Calculated properties

Q: What does r2SCAN-D4//ωB97X-D3(BJ) give for the gas-phase dissociative ionization e⁻ + SiH(NMe2)3 → Si(NMe2)3⁺ + H + 2 e⁻ (remark: not checked against measurements)?
A: The thermodynamic threshold (T = 0 K) is 8.77 eV.

Q: What does CCSD(T)//ωB97X-D3(BJ) give for the gas-phase dissociative electron attachment e⁻ + RuClBr → RuBr⁻ + Cl (remark: not checked against measurements)?
A: The thermodynamic threshold (T = 0 K) is 2.38 eV.

Q: What does PBE0-D3(BJ)//ωB97X-D3(BJ) give for dissociative electron ionisation of an isolated YOCl molecule giving neutral YCl, O⁺ and 2 outgoing electrons (remark: not checked against measurements)?
A: The thermodynamic threshold (T = 0 K) is 20.48 eV.

Task: estimate the B2GP-PLYP-D3(BJ)//ωB97X-D3(BJ) result for the gas-phase dissociative electron attachment e⁻ + Ru(C4H6)(CO)3 → Ru(CO)3⁻ + 1,3-C4H6 (ligand: butadiene) (remark: not checked against measurements).
Answer: thermodynamic threshold (T = 0 K) 0.91 eV

Task: estimate the ωB97M-V//ωB97X-D3(BJ) result for the dissociative attachment process e + CHFClBr → F⁻ + CHClBr in the gas phase (remark: not checked against measurements).
Answer: thermodynamic threshold (T = 0 K) 1.31 eV

Q: What does ωB97M-V//ωB97X-D3(BJ) give for the gas-phase dissociative electron attachment e⁻ + Hacac → CH3C(O)CHC(CH2)OH + H⁻ (parent molecule: acetylacetone (enol)) (remark: not checked against measurements)?
A: The thermodynamic threshold (T = 0 K) is 3.13 eV.

Q: What does r2SCAN-D4//ωB97X-D3(BJ) give for the gas-phase dissociative electron attachment e⁻ + AlH(OSiH3) → AlH + SiH3O⁻ (remark: not checked against measurements)?
A: The thermodynamic threshold (T = 0 K) is 1.37 eV.

Q: What does CCSD(T)//ωB97X-D3(BJ) give for the gas-phase dissociative ionization e⁻ + InCpMe → InCp + CH3⁺ + 2 e⁻ (remark: not checked against measurements)?
A: The thermodynamic threshold (T = 0 K) is 9.95 eV.

Q: What does PBE0-D3(BJ)//ωB97X-D3(BJ) give for the gas-phase ion-pair formation e⁻ + InMe2(AsH3) → InMe2⁻ + AsH3⁺ + e⁻ (remark: not checked against measurements)?
A: The thermodynamic threshold (T = 0 K) is 8.75 eV.

Task: estimate the r2SCAN-D4//ωB97X-D3(BJ) result for the gas-phase dissociative ionization e⁻ + SnH2(CF3) → SnH2⁺ (as loosely held pieces) + CF3 + 2 e⁻ (remark: not checked against measurements).
Answer: thermodynamic threshold (T = 0 K) 9.46 eV

Task: estimate the ωB97M-V//ωB97X-D3(BJ) result for the gas-phase DEA channel CF3CHFCHF2 + e⁻ → CF3CHFCHF⁻ (rearranged) + F (parent molecule: 1,1,1,2,3,3-hexafluoropropane) (remark: not checked against measurements).
Answer: thermodynamic threshold (T = 0 K) 2.30 eV

Q: What does PBE0-D3(BJ)//ωB97X-D3(BJ) give for the gas-phase ion-pair formation e⁻ + MoF3 → MoF2⁺ + F⁻ + e⁻ (remark: not checked against measurements)?
A: The thermodynamic threshold (T = 0 K) is 10.89 eV.

Q: What does r2SCAN-D4//ωB97X-D3(BJ) give for the electron-impact fragmentation of GaBr3 gas into the cation GaBr2⁺ and the atomic anion Br⁻ (remark: not checked against measurements)?
A: The thermodynamic threshold (T = 0 K) is 8.09 eV.

Task: estimate the ωB97M-V//ωB97X-D3(BJ) result for the gas-phase dissociative ionization e⁻ + InH2(PH3) → InH(PH3) + H⁺ + 2 e⁻ (remark: not checked against measurements).
Answer: thermodynamic threshold (T = 0 K) 15.04 eV

Q: What does ωB97M-V//ωB97X-D3(BJ) give for the gas-phase ion-pair formation e⁻ + PH2(SiH3) → PH2⁻ + SiH3⁺ + e⁻ (remark: not checked against measurements)?
A: The thermodynamic threshold (T = 0 K) is 9.81 eV.

Task: estimate the PBE0-D3(BJ)//ωB97X-D3(BJ) result for the gas-phase dissociative electron attachment e⁻ + Co(EtCp) → Co⁻ + EtCp (remark: not checked against measurements).
Answer: thermodynamic threshold (T = 0 K) 1.82 eV

Task: estimate the B2GP-PLYP-D3(BJ)//ωB97X-D3(BJ) result for the gas-phase dissociative ionization e⁻ + ZrCl(NMe2)2 → Zr(NMe2)2 + Cl⁺ + 2 e⁻ (remark: not checked against measurements; a ground state's spin is unsure).
Answer: thermodynamic threshold (T = 0 K) 18.43 eV

Task: estimate the B2GP-PLYP-D3(BJ)//ωB97X-D3(BJ) result for the gas-phase DI channel e⁻ + HfOCl → 2e⁻ + HfCl⁺ + O (remark: not checked against measurements).
Answer: thermodynamic threshold (T = 0 K) 14.63 eV

Q: What does r2SCAN-D4//ωB97X-D3(BJ) give for the gas-phase dissociative ionization e⁻ + MoF3(NH2) → MoF2(NH2)⁺ + F + 2 e⁻ (remark: not checked against measurements)?
A: The thermodynamic threshold (T = 0 K) is 12.95 eV.

Q: What does ωB97M-V//ωB97X-D3(BJ) give for the gas-phase dissociative ionization e⁻ + La(OMe)2 → La(OMe)⁺ + OCH3 + 2 e⁻ (remark: not checked against measurements)?
A: The thermodynamic threshold (T = 0 K) is 9.81 eV.

Q: What does CCSD(T)//ωB97X-D3(BJ) give for the gas-phase DEA pathway of Bi(SiH3)2 with Bi(SiH3)⁻ as the ionic fragment and SiH3 as the neutral fragment (remark: not checked against measurements)?
A: The thermodynamic threshold (T = 0 K) is 0.30 eV.

Q: What does PBE0-D3(BJ)//ωB97X-D3(BJ) give for the electron-impact fragmentation of AsBr2 gas into the cation AsBr⁺ and the atomic anion Br⁻ (remark: not checked against measurements)?
A: The thermodynamic threshold (T = 0 K) is 8.19 eV.

Task: estimate the CCSD(T)//ωB97X-D3(BJ) result for the gas-phase dissociative ionization e⁻ + HfCpCl2 → HfCl2⁺ + Cp + 2 e⁻ (remark: not checked against measurements).
Answer: thermodynamic threshold (T = 0 K) 12.25 eV

Q: What does CCSD(T)//ωB97X-D3(BJ) give for the gas-phase dissociative ionization e⁻ + MoCl3Br2 → MoCl2Br2 + Cl⁺ + 2 e⁻ (remark: not checked against measurements; some of this molecule's thresholds have a large triples correction)?
A: The thermodynamic threshold (T = 0 K) is 14.76 eV.

Q: What does PBE0-D3(BJ)//ωB97X-D3(BJ) give for the gas-phase dissociative ionization e⁻ + AsCl2(OEt) → AsCl2⁺ + OEt + 2 e⁻ (remark: not checked against measurements; a structure keeps a stray imaginary mode)?
A: The thermodynamic threshold (T = 0 K) is 11.66 eV.

Q: What does PBE0-D3(BJ)//ωB97X-D3(BJ) give for the gas-phase dissociative ionization e⁻ + Zn(OH)(acac) → Zn(acac) + OH⁺ + 2 e⁻ (acac: acetylacetonato) (remark: not checked against measurements)?
A: The thermodynamic threshold (T = 0 K) is 17.01 eV.

Task: estimate the ωB97M-V//ωB97X-D3(BJ) result for the gas-phase dissociative electron attachment e⁻ + AlMe2(OCH2CF3) → AlMe2 + OCH2CF3⁻ (remark: not checked against measurements).
Answer: thermodynamic threshold (T = 0 K) 2.80 eV

Q: What does PBE0-D3(BJ)//ωB97X-D3(BJ) give for dissociative electron ionisation of isolated Si3Cl8 (products: Si(SiCl3)Cl2, SiCl3⁺, 2 e⁻) (parent molecule: octachlorotrisilane) (remark: not checked against measurements)?
A: The thermodynamic threshold (T = 0 K) is 11.05 eV.

Q: What does ωB97M-V//ωB97X-D3(BJ) give for the gas-phase dissociative ionization e⁻ + Al(vinyl)Cl → Al(vinyl) + Cl⁺ + 2 e⁻ (remark: not checked against measurements)?
A: The thermodynamic threshold (T = 0 K) is 16.44 eV.

Q: What does r2SCAN-D4//ωB97X-D3(BJ) give for the gas-phase dissociative ionization e⁻ + CoF(OH) → Co(OH)⁺ + F + 2 e⁻ (remark: not checked against measurements)?
A: The thermodynamic threshold (T = 0 K) is 13.48 eV.

Task: estimate the CCSD(T)//ωB97X-D3(BJ) result for the gas-phase dissociative electron attachment e⁻ + InH2(OMe) → InH(OMe)⁻ + H (remark: not checked against measurements).
Answer: thermodynamic threshold (T = 0 K) 1.08 eV

Q: What does PBE0-D3(BJ)//ωB97X-D3(BJ) give for the dissociative attachment process e + SnF3Cl → Cl⁻ + SnF3 in the gas phase (remark: not checked against measurements)?
A: The thermodynamic threshold (T = 0 K) is -0.03 eV.